First-principles data

bcc Fe was studied in DFT (PBEsol), where its a equals 2.787 Å. Experimentally, it has a = 2.932 Å (bcc, high-temperature, above 1394 C).

As substituting for S (site 4 of 4) in Pb6SnS7 in Immm (1 in 14) was studied in DFT (r2SCAN), where its a equals 4.188 Å, its unit-cell edge length b equals 5.919 Å, its c lattice constant equals 29.72 Å, its mean dopant–neighbour distance over the 6 closest atoms equals 2.941 Å and its atomic volume change ΔΩ/Ω_0 equals -0.225 %.

Zr_Sc in tetragonal Au2RhSc in P4/mmm (1 of 8 replaced) was studied in DFT (r2SCAN), where its a equals 3.984 Å, its c lattice constant equals 4.194 Å, its mean dopant–neighbour distance over the 12 closest atoms equals 2.868 Å and its atomic volume change ΔΩ/Ω_0 equals 0.630 %.

Within DFT (r2SCAN), hexagonal La6RhZn2 in P-62m is found to have an a of 8.818 Å and a c lattice constant of 3.891 Å.

Within DFT (r2SCAN), La_Sr (site 2 of 2) in rhombohedral BaCuSr2 in R3m (1 of 14 replaced) is found to have an a of 4.452 Å, a c lattice constant of 32.53 Å, a mean dopant–neighbour distance over the 3 closest atoms of 2.883 Å and an atomic volume change ΔΩ/Ω_0 of -0.924 %.

TaNbW2 in Fm-3m was studied in DFT (r2SCAN), where its a equals 6.454 Å, its density equals 15.85 g/cm3, its average nearest-neighbor distance ⟨d_NN⟩ equals 2.795 Å and its shortest interatomic distance equals 2.795 Å.

Within DFT (r2SCAN), Si_O in CaO (1 of 16 replaced) is found to have an a of 4.891 Å, a mean dopant–neighbour distance over the 6 closest atoms of 2.659 Å and an atomic volume change ΔΩ/Ω_0 of 6.144 %.

As_S (site 1 of 2) in hexagonal S2Zr in P6_3mc (1 of 16 replaced) was studied in r2SCAN+D3(BJ), where its a equals 3.680 Å, its c lattice constant equals 11.75 Å, its mean dopant–neighbour distance over the 3 closest atoms equals 2.692 Å and its atomic volume change ΔΩ/Ω_0 equals -0.255 %.

Within hybrid DFT (HSE06), As_S (2-fold site) in rhombohedral BNaS2 in R-3c (1 of 24 replaced) is found to have an a of 15.26 Å, a c lattice constant of 7.559 Å, a mean dopant–neighbour distance over the 2 closest atoms of 2.006 Å and an atomic volume change ΔΩ/Ω_0 of 0.843 %.

Within DFT (r2SCAN), trigonal Ba3OS2 in P-3m1 is found to have an a of 4.313 Å and a c lattice constant of 10.66 Å.

P_N (site 2 of 2) in hexagonal C3N4Nb7 in P-6m2 (with 25% phosphorus) was studied in DFT (r2SCAN), where its a equals 3.036 Å, its c lattice constant equals 20.72 Å, its mean dopant–neighbour distance over the 6 closest atoms equals 2.518 Å and its atomic volume change ΔΩ/Ω_0 equals 6.136 %.

Within DFT (r2SCAN), Mg_Ti (site 1 of 3) in tetragonal CoCu3Ti4 in P4mm (1 of 16 replaced) is found to have an a of 4.352 Å, a c lattice constant of 5.956 Å, a mean dopant–neighbour distance over the 14 closest atoms of 2.882 Å and an atomic volume change ΔΩ/Ω_0 of 1.894 %.

Te_P (site 10 of 10) in triclinic P10Si7Sr in P1 (with 5% tellurium) was studied in DFT (r2SCAN), where its a equals 6.176 Å, its unit-cell edge length b equals 8.194 Å, its c lattice constant equals 8.261 Å, its mean dopant–neighbour distance over the 3 closest atoms equals 2.600 Å and its atomic volume change ΔΩ/Ω_0 equals 1.625 %.

Within DFT (r2SCAN), Ca2Pt2In3Sn in Cm is found to have an a of 10.62 Å, a unit-cell edge length b of 4.427 Å and a c lattice constant of 7.702 Å.

rhombohedral InKO2 in R-3m was studied in DFT (r2SCAN), where its a equals 3.310 Å and its c lattice constant equals 18.31 Å.

Au_Ni (3-fold site) in monoclinic Ge4NbNi3Ti4 in Pm (1 of 6 replaced) was studied in DFT (r2SCAN), where its a equals 6.491 Å, its unit-cell edge length b equals 3.681 Å, its c lattice constant equals 7.505 Å, its mean dopant–neighbour distance over the 3 closest atoms equals 2.558 Å and its atomic volume change ΔΩ/Ω_0 equals 2.241 %.

Within DFT (r2SCAN), Mg4ZrNb3N8 in R-3m is found to have an a of 6.185 Å and a c lattice constant of 15.45 Å.

Within hybrid DFT (HSE06), K substituting for Sc in wolframite-type ScTaO4 in P2/c (1 in 8) is found to have an a of 4.827 Å, a unit-cell edge length b of 5.740 Å, a c lattice constant of 5.198 Å, a mean dopant–neighbour distance over the 6 closest atoms of 2.489 Å and an atomic volume change ΔΩ/Ω_0 of 3.246 %.

tetragonal CuO6RuSr2 in I4/m was studied in DFT (PBEsol), where its a equals 5.245 Å, its c lattice constant equals 8.644 Å, its density equals 6.086 g/cm3, its average nearest-neighbor distance ⟨d_NN⟩ equals 2.047 Å and its shortest interatomic distance equals 1.904 Å.

Within DFT (r2SCAN), As substituting for Te in Cd2HgSeTe2 in C2 (1 in 8) is found to have an a of 7.584 Å, a unit-cell edge length b of 4.462 Å, a c lattice constant of 10.27 Å, a mean dopant–neighbour distance over the 4 closest atoms of 2.659 Å and an atomic volume change ΔΩ/Ω_0 of -2.605 %.

Sn_In (site 2 of 3) in tetragonal AsIn3P2 in P-4m2 (1 of 24 replaced) was studied in DFT (r2SCAN), where its a equals 4.237 Å, its c lattice constant equals 17.93 Å, its mean dopant–neighbour distance over the 4 closest atoms equals 2.635 Å and its atomic volume change ΔΩ/Ω_0 equals 0.687 %.

Within DFT (r2SCAN), P_S (next to 4 Ag and 2 Y) in monoclinic AgCaS3Y in C2/m (1 of 18 replaced) is found to have an a of 17.31 Å, a unit-cell edge length b of 3.869 Å, a c lattice constant of 8.111 Å, a mean dopant–neighbour distance over the 6 closest atoms of 2.586 Å and an atomic volume change ΔΩ/Ω_0 of -0.455 %.

Within DFT (r2SCAN), S_O in orthorhombic CaCu3O4 in Cmmm (with 25% sulfur) is found to have an a of 5.615 Å, a unit-cell edge length b of 11.58 Å, a c lattice constant of 3.614 Å, a mean dopant–neighbour distance over the 3 closest atoms of 2.203 Å and an atomic volume change ΔΩ/Ω_0 of 21.82 %.

Within DFT (r2SCAN), Fe_Zn in pyrite-type O2Zn (with 6.25% iron) is found to have an a of 4.874 Å, a mean dopant–neighbour distance over the 6 closest atoms of 2.081 Å and an atomic volume change ΔΩ/Ω_0 of 0.086 %.